First-principles data

Formula  Space group  Theory  Phonon-limited in-plane resistivity ρ$_{ab}$ at 300 K [μΩ·cm]  c-axis electron-phonon resistivity at 300 K [μΩ·cm]  Total EPC strength λ  Electron mean free path at 300 K [nm]
BaCa  No. 194  r²SCAN  58.93  68.78  0.267  6.244